- monoclinic HfO2 (P2_1/c), cadmium dopant on a hafnium site, total spin moment of 0 μB in the 0 charge state and 1 μB in the -1 charge state: HSE (remark: a lower electronic state was found; one charge is never the lowest (negative U); one vibration describes it poorly; from an extrapolated curve; such barriers missed their lab check, and real ones can be far lower) classical thermal barrier for electron capture from the 1D configuration-coordinate model, starting charge state 0 0.00 eV, Marcus barrier for conduction-band electron capture by the 0 charge state 0.06 eV
- beta-Si3N4 (P63/m), interstitial Fe, net spin 2 μB at charge 0 and 3 μB at charge -1, in a metastable form at charge -1: HSE (remark: the carrier changes its orbital on the way; from an extrapolated curve; such barriers missed their lab check, and real ones can be far lower) classical thermal barrier for electron capture from the 1D configuration-coordinate model, starting charge state 0 0.23 eV, Marcus barrier for conduction-band electron capture by the 0 charge state 0.16 eV, Marcus hole-capture barrier, q = -1 1.79 eV